{"formula": "Hf2MnPt9", "sg": "P4/mmm, tetragonal", "xc": "PBEsol", "calculated band gap [eV]": 0.00}